| crystal | symmetry | system | method | remark | result |
|---|---|---|---|---|---|
| α-cristobalite SiO2(101) with OSi(CH3)3 and OH surface densities of 2.4 and 2.4 nm⁻², respectively | - | band of the bend of OH bonded to Si (mixed with the rock of CH3 bonded to Si; 2 modes per cell) at the reacting site before the step O-H* + HfCl4 → O-HfCl3* + HCl, 1.6 nm² per periodic cell | r2SCAN+rVV10 | such values missed their lab check in r2SCAN+rVV10; one of several forms of this termination | min. harmonic freq. in the band 862 cm-1; ν̃_harm of the band's highest-wavenumber component 867 cm-1 |
| the reaction Rh(cod)* → Rh(cyclo[CH2CH2CHCHCH2CHCHCH])* + H* on Rh(100) | - | cod: 1,5-cyclooctadiene | rev-vdW-DF2 | this method missed its lab check | energy barrier for the surface reaction from the adsorbed initial state 0.84 eV |
| surface reaction HBr(a) → Br(a) + H(a) over Si-terminated NbSi2(10-12) precovered by Br at 6.5 per nm² | - | slab cell with a surface area of 1.53 nm² | rev-vdW-DF2 | this method missed its lab check on clean surfaces' barriers; the surface itself rearranges; the clean surface's value is doubtful | difference in gas-referenced transition-state energy between the covered and clean surfaces (covered − clean) 0.56 eV |
| a-GaZnO (Ga:Zn = 1:1) | - | Zn atom (bonded to 4 O at 1.90 to 2.16 Å), quenched, defect-free, sample ID 3 | LAK on r2SCAN geometries | such values missed their lab check; a learned potential made the glass | ⁶⁷Zn quadrupole coupling C_Q (eQV_zz/h) -27.2 MHz |
| hydroxylated monoclinic HfO2(-111) surface (2.3 terminal OH/nm², 2.3 bridging OH/nm²) | - | surface O atom (bonded to 2 Hf, and to Ti of the adsorbate; 0.7 Å below the adsorbate-free surface's top heavy atom) beside the adsorbed product of the step O-H* + O-Ti(OiPr)3* → (O)2Ti(OiPr)2* + iPrOH (earlier: Ti(OiPr)4 binds at O-H and loses OiPr as iPrOH), at a coverage of 0.76/nm² | HSE06 ΔSCF on r2SCAN+rVV10 geometries | its lab check passed, but had no case like this; the product may have lower forms | O 1s core-level binding energy (CLBE, from the surface's pre-adsorption vacuum level, aligned to one measured peak) 535.07 eV; O 1s chemical shift referenced to the substrate's own O 1s line -0.12 eV |
| reaction of Hf(NH2)F3 with NH3 to form Hf(NH2)2F2 and HF in the gas phase | - | - | collision-limit rate theory on r2SCAN-D4//ωB97X-D3(BJ) | the same calculation in ωB97M-V missed its lab check on rates; no saddle was found, and the real rate may be far lower | upper bound on log10(k_∞/cm³ molecule⁻¹ s⁻¹) at 100 °C -25.9; upper bound on log10(k_∞/cm³ molecule⁻¹ s⁻¹) at 200 °C -22.3; upper bound on log10(k_∞/cm³ molecule⁻¹ s⁻¹) at 300 °C -20.0; upper bound on log10(k_∞/cm³ molecule⁻¹ s⁻¹) at 400 °C -18.3 |
| amorphous InGaZnO_x (In/Ga/Zn molar ratio 3/2/1) | - | O atom (bonded to 2 In and 2 Ga; to 1 In and 2 Ga without the defect; 2.37 Å from the defect) at interstitial H (charge -1; as H on metal; nearest metals Ga at 1.7 Å, Ga at 1.9 Å, Ga at 2.8 Å, Ga at 2.9 Å and In at 3.3 Å) | LAK on r2SCAN geometries | such values missed their lab check; a learned potential made the glass; usually not the lowest form at this charge | ¹⁷O quadrupolar coupling constant C_Q -2.64 MHz |
| Ta | Im-3m | randomly placed Mg atoms on Ta sites, 6.0 per 100 lattice sites | GGA-PBEsol | - | shortest Mg–Mg distance 2.82 Å; minimum interatomic distance r_min for Mg-Ta pairs 2.85 Å; shortest Ta–Ta distance 2.72 Å |
| Mg_Si at the CoSi2(111)/β-Si3N4(0001) coincidence interface (Si-terminated CoSi2) | - | 1 solute per 0.49 nm², 4:1 surface unit cell match, twist angle 0°, Si3N4 strain -1.2% and -1.2% | r²SCAN | not checked against measurements; an idealized interface, with no sites tried inside the Si3N4; depends on the coverage, as the cell is narrow | impurity segregation energy at the most favourable site with respect to a substitutional lattice site in bulk CoSi2 (negative = exothermic) -0.60 eV |
| one Ca atom on free-standing monolayer 1H-WSe2 with O in place of one Se of the upper face | - | - | RPBE on r2SCAN+rVV10 geometries | the same calculation in r2SCAN+rVV10 missed its lab check | −ΔE_ads at the most stable site, relative to the free atom 0.85 eV; relative energy of the permeation transition state (reference: isolated atom) 3.63 eV; energy of the most strongly bound site measured from the adatom state on the pristine sheet -0.80 eV; transition-state energy for passing through the sheet, relative to an adatom on the pristine sheet 3.69 eV |
| 2H-AlN | - | O(N)–O(N) complex, charge +1, spin 1/2, about Cs symmetry, nucleus: Al with 4 N at 1.88 to 1.90 Å, 3.12 Å from the atom with the most spin | HSE | this charge is never the stable one; the isotropic part lacks core polarization | isotropic hyperfine parameter a for ²⁷Al 25.2 MHz; b(²⁷Al) = (A_∥ − A_iso)/2 1.51 MHz |
| β-Si3N4(0001) with mixed NH2 (6.0 per nm²) and NH (6.0 per nm²) termination | - | reaction N-ZrCl3* + NH3 + NH3 → N-ZrCl2(NH2)* + NH3·HCl (co-reactant's ligand exchange; following N-H* + ZrCl4 → N-ZrCl3* + HCl; the grafted Zr is bonded to one N and three NH2 of the surface), in-plane supercell area 1.50 nm² | transition-state theory on HSE06-D3(BJ)//r2SCAN+rVV10 | r2SCAN+rVV10 missed its lab check on barriers; the products lie above the transition state | log₁₀ of the first-order rate constant for reaction from the adsorbed state, in s⁻¹, at 100 °C 1.1; log₁₀ of the first-order rate constant for reaction from the adsorbed state, in s⁻¹, at 200 °C 3.0; log₁₀ of the first-order rate constant for reaction from the adsorbed state, in s⁻¹, at 300 °C 4.2; log₁₀ of the first-order rate constant for reaction from the adsorbed state, in s⁻¹, at 400 °C 5.1 |
| interstitial H in amorphous In-W oxide (In:W = 5:1) | - | mean over samples | r²SCAN | a learned potential made the glass; the activation energy is too high, to judge by measurements on In-Ga-Zn oxides | migration energy for long-range transport measured from the global-minimum site, charge state +1 1.35 eV |
| Mn substituting for Si at the Σ5 (310)[001] symmetric tilt grain boundary in fluorite NiSi2 | - | Si substitutional site, 1.2 Å off the boundary plane, 1 solute/0.92 nm² | r²SCAN | not checked against measurements | segregation energy from substitutional solution in the NiSi2 bulk (negative when the solute is bound) 0.03 eV |
| wet-etch reaction in which HF in water breaks the Si-Si bond of silicon modeled as a Si(OH)3-SiH(SiH3)2 cluster | - | 3 extra explicit H2O, [etchant] = 1 M, associative pathway | ωB97M-V/C-PCM//B3LYP-D4 | this method missed its lab check; the change with temperature is unreliable | log10 of the per-bond transition state theory rate in s⁻¹ at 80 °C in 1 M etchant 0.6 |
| a single Co adatom on two layers of pseudomorphic Cu on Ru(0001) | - | - | transition-state theory on PBEsol with r2SCAN+rVV10's prefactor | not checked against measurements; the added element's arrangement is assumed; the prefactor is assumed, and may be tenfold off | exchange rate per path with a surface atom at 25 °C 1.2e+09 s⁻¹; exchange rate per path with a surface atom at 100 °C 6.3e+09 s⁻¹; exchange rate per path with a surface atom at 250 °C 4.1e+10 s⁻¹; exchange rate per path with a surface atom at 400 °C 1.2e+11 s⁻¹ |
| amorphous In2O3 | - | O atom (neighbours In at 2.10 Å (which has 6 O), In at 2.18 Å (5 O), In at 2.21 Å (5 O), In at 2.24 Å (6 O)), melt-quench model no. 7, without defects, 1 eV smearing, energy calibration from the experimental ZnO peak position | r2SCAN with a full core hole | such values missed their lab check; a learned potential made the glass | O K-edge XANES onset energy at σ = 0.25 Mb 531.57 eV; normalized first moment of the O K-edge XAS spectrum over 528–548 eV 538.26 eV; energy position of peak 1 of 3 in the O K-edge X-ray absorption near-edge structure 533.9 eV; energy of the 2nd of 3 maxima in the oxygen K-edge X-ray absorption spectrum 536.5 eV; O K-edge XANES peak position (peak 3 of 3) 543.2 eV |
| gaseous HfCl3Br | - | name: bromotrichlorohafnium | binary-encounter-Bethe (BEB) theory on G0W0 levels//ωB97X-D3(BJ) | not checked against measurements | total electron ionization cross section at 12 eV 0.120 Å²; total electron ionization cross section at 15 eV 2.51 Å²; total electron ionization cross section at 20 eV 7.22 Å²; total electron ionization cross section at 30 eV 13.0 Å²; total electron ionization cross section at 50 eV 17.3 Å²; total electron ionization cross section at 70 eV 17.9 Å² |
| gaseous TiCl3(NEt2) | - | name: trichloro(diethylamido)titanium | binary-encounter-Bethe (BEB) theory on G0W0 levels//ωB97X-D3(BJ) | not checked against measurements | total electron ionization cross section at 10 eV 0.0413 Å²; total electron ionization cross section at 12 eV 0.479 Å²; total electron ionization cross section at 15 eV 3.59 Å²; total electron ionization cross section at 20 eV 9.98 Å²; total electron ionization cross section at 30 eV 18.9 Å²; total electron ionization cross section at 50 eV 26.0 Å² |
| gaseous SiEt3Cl | - | name: chlorotriethylsilane | CCSD(T)//ωB97X-D3(BJ) | not checked against measurements | vertical IP 10.08 eV; adiabatic ionization energy (AIE) 9.19 eV |
| gas-phase ligand exchange CoCp2 + Al(CH3)3 → Co(CH3)Cp + Al(CH3)2Cp | - | - | ωB97X-D3(BJ) (ωB97X-V for some structures) | spin-contaminated | transition-state entropy at 298 K and 1 bar (relative to the separated reactants, doublet path, step 2 of 2) -196.3 J/(mol K); zero-point contribution to the transition-state enthalpy (relative to the separated reactants, doublet path, step 2 of 2) 9.8 kJ/mol |
| bare W(110) | - | C atom (bonded to H and 2 C, and to W of the surface; C-C 1.44 to 1.45 Å, C-surface W 2.52 Å; one of 2 alike) of intact adsorbed benzaldehyde, coverage 0.88 per nm² | PBEsol ΔSCF on r2SCAN+rVV10 geometries | not checked against measurements | core-level C 1s binding-energy shift (relative to C bonded to H and 2 C in gaseous benzaldehyde, a mean over 2 such atoms, after adding the adsorbate-free surface's work function) -1.07 eV |
| a-GaZnO (Ga:Zn = 1:2) | - | O atom (neighbours Zn at 1.86 Å (which has 3 O), Ga at 1.87 Å (4 O), Ga at 1.97 Å (4 O); 2.21 Å from the defect) at an O vacancy (charge +2; the missing O was bonded to 1 Ga and 3 Zn; nearest metals Ga at 2.1 Å, Zn at 2.2 Å, Zn at 2.4 Å, Zn at 3.1 Å and Zn at 3.1 Å), broadening of 1 eV, energy axis shifted so the ZnO peak matches experiment | r2SCAN with half a core hole | such values missed their lab check; a learned potential made the glass | O K-edge XANES onset energy at σ = 0.25 Mb 532.25 eV; normalized first moment of the O K-edge XAS spectrum over 528–548 eV 539.01 eV; energy position of peak 1 of 2 in the O K-edge X-ray absorption near-edge structure 535.7 eV; energy of the 2nd of 2 maxima in the oxygen K-edge X-ray absorption spectrum 542.9 eV |
| initially bare tetragonal SrTiO3(001), TiO2-ended, after adsorbing 5.0 HF per nm² | - | 1.21 nm² cell | r2SCAN+rVV10 | a rebuilt layer, which a real surface needn't reach | mean net atomic charge (Bader) before modification, surface Sr that gains 1 added F neighbors 1.62 e; ⟨q_Bader⟩ after modification, surface Sr coordinated by 1 added F 1.63 e; initial mean bond distance to back-bonded O neighbors, intact bonds, for surface Sr that takes up 1 added F 2.691 Å; mean interatomic distance along intact Sr–O back bonds in the modified surface, for surface Sr binding 1 added F 2.708 Å |
| bare rutile SnO2(110) | - | etch step CF4(g) → CF3 (on 1 O) + F (on 1 Sn) (CF4 breaking its C-F bond), 1.29 nm² cell | r2SCAN+rVV10 | sensitive to the slab's thickness; charges from the smooth valence density | net atomic charge of the reacting Sn in the TS from Bader analysis 2.60 e; net atomic charge of the reacting O in the TS from Bader analysis -1.19 e; net atomic charge of the reacting C in the TS from Bader analysis 2.55 e; net atomic charge of the reacting F in the TS from Bader analysis -0.72 e |
| TiSi2 | No. 70 | point defect Re(i) | optB86b-vdW on r2SCAN geometries | not checked against measurements; it pushes an atom of Ti off its site | E_sol(Re) vs. bulk Re 2.90 eV |
| Si(100)-(2×1) with one OH–H pair on every dimer, OH all on the same side of the row | - | recoil ejection of SiH from the surface, SiH recoiling as a unit along the outward normal, bound to the surface by 3 Si–Si bonds, its Si initially 2.04 Å below the uppermost atom, 1.18 nm² supercell at 0 K | r2SCAN molecular dynamics | this method missed its lab check on differences between elements' cohesive energies; a weaker kick sends it skimming sideways, and might free it in the end | critical recoil energy 9.38 eV; threshold recoil energy normalized to the frozen-atom removal energy 1.34 |
| all-amorphous Al2O3-on-In3GaZn2O8 stack | - | O atom (bonded to 3 Al at 1.74 to 1.84 Å; 2.9 Å from the defect's centre; 1.6 Å into the amorphous Al2O3 from the interface) at an O vacancy with added 2 F (charge 0; 0.7 Å into the amorphous In3GaZn2O8 from the interface) in a stack | r2SCAN ΔSCF on HSE06 geometries | atoms' shifts narrowly missed their lab check; one small model of the interface | O 1s XPS peak shift toward higher binding energy from the average position inside the amorphous Al2O3 before the defect is introduced 0.09 eV |
| amorphous In-Ga-Zn oxide (In:Ga:Zn = 1:1:4) | - | O atom (bonded to 4 Zn; 2.99 Å from the defect) at an O vacancy with one H 4.2 Å away (charge -1; as H on metal; the missing O was bonded to 4 Zn; the metals nearest to the vacant site are Zn at 1.5 Å, Zn at 1.7 Å, In at 2.1 Å, Zn at 2.7 Å and Zn at 3.3 Å) | r²SCAN | not checked against measurements; a learned potential made the glass; it may ionize in a larger cell; metals trap two of the electrons, and in HSE06 such forms are almost never as stable as charge +1; without the cell's charged background, about 0.2 eV higher per unit of positive charge; with the core hole its sign may differ | initial-state ΔBE(O 1s) vs. the O mean in the defect-free film 0.06 eV; O 1s binding energy shift without final-state effects, relative to the same atom in the absence of the defect 0.06 eV |
| N_O + H near the interface of amorphous Al2O3 on amorphous InGa3Zn2O8 | - | distance from interface 1 into the amorphous InGa3Zn2O8: 6.3 Å | TASK | one site in one model; the glass itself may hold the carrier; the passivant doesn't stay bonded at the defect; includes a wider rearrangement of the stack; an unsure charge correction; the same calculation in HSE06 missed its lab check | (+6/+5) charge transition level above the VBM of amorphous InGa3Zn2O8 0.66 eV; (+5/+4) charge transition level above the VBM of amorphous InGa3Zn2O8 1.82 eV |
| A-type La2O3 | - | point defect C(O), overall spin moment 0 μB when the defect charge is +6, 1 μB when it is +5, metastable arrangement when it is +6 | r²SCAN | one charge is never the lowest (negative U); an unsure charge correction | mass-weighted displacement ΔQ between charge states +6 and +5 3.18 amu^½ Å; maximum displacement of any atom between the q = +6 and q = +5 geometries 0.38 Å |
| clean amorphous Al2O3 surface | - | etch step (*Br)(*O)(*OH)2AlBr2 → the surface without it + AlBr3(g) (AlBr3 leaving; once the site has reacted with 3 HBr), at the Al that starts bonded to O at 1.86, O at 1.92, O at 1.96, Br at 2.42, Br at 2.60 and Br at 2.65 Å, whose 1.92 Å bond breaks, whose 1.86 Å bond breaks, whose 1.96 Å bond breaks, 1.11 nm² cell | RPBE//r2SCAN+rVV10 | not checked against measurements; one patch of a glass that a learned potential made | rxn energy (to sep. products) 0.94 eV |